First-principles data

We ran the study of adsorption in HSE06 (starting from r2SCAN's structures) on the (0001) surface of Mg12Zn7Al2 (P-3) and found that its chlorine adsorption energy calculated with the HSE06 hybrid functional is -1.67 eV, its HSE06 adsorption energy of OH is -1.50 eV and its HSE06-calculated ΔE_Cl* − ΔE_OH* is -0.17 eV. When the (01-13) surface of Al2Ti3N4 (P-3m1) is calculated with the study of adsorption in HSE06 (starting from r2SCAN's structures), the chlorine adsorption energy calculated with the HSE06 hybrid functional is -1.90 eV, the HSE06 adsorption energy of OH is -1.32 eV and the HSE06-calculated ΔE_Cl* − ΔE_OH* is -0.58 eV. When Ti2AlN MAX phase(10-10) is calculated with the study of adsorption in HSE06 (starting from r2SCAN's structures), the chlorine adsorption energy calculated with the HSE06 hybrid functional is -2.06 eV.